Simulation summary

When InTa(CN2)F4 (#119) is calculated with G0W0 with spin-orbit coupling, the computed band gap is 4.97 eV.
When Ag2CuPO4 (#1) is calculated with r2SCAN+rVV10, the computed band gap is 0.62 eV.